DFT results

Compound & System & Method & Remark & Result \\
\hline
4H-silicon carbide & vanadium atom occupying a Si lattice site paired with H at an interstitial site, 4H phase, q = +2, Si lattice site with 4 Si–C distances of 1.88–1.89 Å & r²SCAN & - & 3-atom average of the C net atomic charge (Bader) at 2.0 Å from the defect center -2.27 e; Bader charge of one C atom 2.1 Å from the defect center -1.95 e; Bader charge of one C atom 3.0 Å from the defect center -2.51 e; 3-atom average of the Si net atomic charge (Bader) at 3.1 Å from the defect center 2.75 e; 3-atom average of the Si net atomic charge (Bader) at 3.2 Å from the defect center 2.69 e; 3-atom average of the C net atomic charge (Bader) at 3.6 Å from the defect center -2.72 e \\
Mo(110) with one threefold-site O atom per two top-layer Mo atoms (2×1 periodicity) & C atom (in C3H8N; bonded to 3 H and N) of reacted Hf(NEtMe)4 (split into C9H24HfN3 (on Mo and O) and C3H8N (on Mo)), surface coverage 0.55 nm⁻² & r2SCAN on r2SCAN+rVV10 geometries & other products may be lower & Bader atomic charge q(C) in the electronic ground state 0.34 e; final-state Bader charge of C, including the core-hole charge -0.79 e; Bader electron gain ΔN of the adsorbate in response to core ionization (overestimates the transferred charge) 0.50 \\
an extra C atom in amorphous Ru80P20 & in one cell, at the highest saddle of the easiest endless path, with nearby atoms Ru 1.87, Ru 1.91, Ru 2.09, Ru 2.16, Ru 2.26, Ru 2.36 Å away & r²SCAN & a learned potential made the glass & AIM charge of C -0.75 e; estimated carbon partial volume v_C 9.2 Å^3; Δr_max over all host atoms (found for Ru) 0.64 angstrom \\
bare Cu2O(111) & C atom (bonded to 3 H and C) of intact adsorbed EtOH, coverage 0.81 per nm² & r2SCAN on r2SCAN+rVV10 geometries & another termination may be more stable; the surface is metastable, as it has a lower form; includes a rearrangement of the slab & Bader atomic charge q(C) in the electronic ground state -0.01 e; final-state Bader charge of C, including the core-hole charge -1.13 e; Bader electron gain ΔN of the adsorbate in response to core ionization (overestimates the transferred charge) 0.14 \\
(0001) surface of β-Si3N4 with OH and NH coverages of 6.0 and 6.0 nm⁻² & C atom (in C12H33HfN4; bonded to 3 H and N; C-N 1.48 Å) of reacted Hf(NEtMe)4 (turned into C12H33HfN4 (with H from the slab, on O)), surface coverage 0.67 nm⁻² & r2SCAN on r2SCAN+rVV10 geometries & the surface is metastable, as it has a lower form; other products may be lower & Bader atomic charge q(C) in the electronic ground state 0.28 e; final-state Bader charge of C, including the core-hole charge -0.80 e; Bader electron gain ΔN of the adsorbate in response to core ionization (overestimates the transferred charge) 0.07 \\
clean (111) surface of copper & C atom (bonded to H, O and 2 C; C-O 1.44 Å, C-C 1.51 Å; one of 3 alike) of intact adsorbed Ti(OiPr)4, surface coverage 0.67 nm⁻² & r2SCAN on r2SCAN+rVV10 geometries & - & Bader atomic charge q(C) in the electronic ground state 0.50 e; final-state Bader charge of C, including the core-hole charge -0.57 e; Bader electron gain ΔN of the adsorbate in response to core ionization (overestimates the transferred charge) 0.46 \\
clean (0001) surface of ruthenium & C atom (bonded to H and 2 C, and to Ru of the surface; one of 4 alike) of intact adsorbed (benzene)(1,3-cyclohexadiene)ruthenium, surface coverage 0.99 nm⁻² & r2SCAN on r2SCAN+rVV10 geometries & partly dissociated, with a bond stretched by over 18% & Bader atomic charge q(C) in the electronic ground state -0.10 e; final-state Bader charge of C, including the core-hole charge -1.16 e; Bader electron gain ΔN of the adsorbate in response to core ionization (overestimates the transferred charge) 0.91; max–min spread in initial-state C 1s chemical shifts among like atoms 0.39 eV \\
bare Pnma-NiSi(010) (shortest cell edge along b) & C atom (bonded to N and 3 C; C-N 1.49 Å, C-C 1.53 Å) of intact adsorbed SiH2(NHtBu)2, surface coverage 0.44 nm⁻² & r2SCAN on r2SCAN+rVV10 geometries & the thin slab distorts; the surface is metastable, as it has a lower form & Bader atomic charge q(C) in the electronic ground state 0.42 e; final-state Bader charge of C, including the core-hole charge -0.68 e; Bader electron gain ΔN of the adsorbate in response to core ionization (overestimates the transferred charge) 0.39 \\
Ge(100)-(2×1) with the dangling bond of every dimer atom saturated by one H & C atom (in C2H5; bonded to 3 H and C) of the adsorbed product of the step Ge-H* + ZnEt2 → Ge-Et* + ZnHEt, surface coverage 0.78 nm⁻² & r2SCAN on r2SCAN+rVV10 geometries & the product may have lower forms & Bader atomic charge q(C) in the electronic ground state 0.04 e; final-state Bader charge of C, including the core-hole charge -1.12 e; Bader electron gain ΔN of the adsorbate in response to core ionization (overestimates the transferred charge) 0.25 \\
(0001) surface of AlN with three fluorine atoms for every four outermost aluminum atoms & C atom (bonded to 2 O and C) of intact adsorbed acetic acid, surface coverage 1.00 nm⁻² & r2SCAN on r2SCAN+rVV10 geometries & the slab has an unscreened polarization field; a bond of the surface opens & Bader atomic charge q(C) in the electronic ground state 1.52 e \\
hydroxylated (-111) face of monoclinic-phase HfO2 bearing 2.3 terminal and 2.3 bridging OH groups per square nanometer & C atom (bonded to H, 2 C and Hf; one of 10 alike) of intact adsorbed HfCp2Me2, surface coverage 0.76 nm⁻² & r2SCAN on r2SCAN+rVV10 geometries & - & Bader atomic charge q(C) in the electronic ground state -0.19 e; final-state Bader charge of C, including the core-hole charge -1.28 e; Bader electron gain ΔN of the adsorbate in response to core ionization (overestimates the transferred charge) 0.09; max–min spread in initial-state C 1s chemical shifts among like atoms 0.41 eV \\
zinc-blende gallium arsenide & C–Se defect pair (CAs–SeAs), charge 0, atom: C with 4 Ga at 2.02 to 2.06 Å, part of the defect & r²SCAN & - & ground-state q_Bader(C) -1.24 e \\
bare Si0.5Ge0.5(100), with buckled dimers (p(2×2)) & C atom (in C4H10AlO; bonded to H, O and 2 C) of reacted AlMe2(OiPr) (split into C4H10AlO (on Ge and Si) and CH3 (on Si)), coverage 0.82 per nm² & r2SCAN on r2SCAN+rVV10 geometries & one random arrangement of the alloy; other products may be lower & Bader atomic charge q(C) in the electronic ground state 0.41 e \\
hydroxylated α-Al2O3(1-102) (4.1 terminal OH/nm², 4.1 bridging OH/nm²) & C atom (bonded to 3 H and O) of intact adsorbed MeOH, surface coverage 0.82 nm⁻² & r2SCAN on r2SCAN+rVV10 geometries & - & Bader atomic charge q(C) in the electronic ground state 0.46 e; final-state Bader charge of C, including the core-hole charge -0.62 e; Bader electron gain ΔN of the adsorbate in response to core ionization (overestimates the transferred charge) 0.13 \\
clean hexagonal La2O3(0001) & C atom (bonded to H and 2 C, and to La of the surface; one of 2 alike) of intact adsorbed aniline, surface coverage 0.83 nm⁻² & r2SCAN on r2SCAN+rVV10 geometries & - & Bader atomic charge q(C) in the electronic ground state -0.05 e \\
bare Si(100), with buckled dimers (p(2×2)) & C atom (in C5H5; bonded to H and 2 C, and to Si of the surface; one of 2 alike) of the adsorbed product of the step MgCp2 → Mg(C5H5)* + C5H5*, coverage 0.85 per nm² & r2SCAN on r2SCAN+rVV10 geometries & the product may have lower forms & Bader atomic charge q(C) in the electronic ground state -0.43 e \\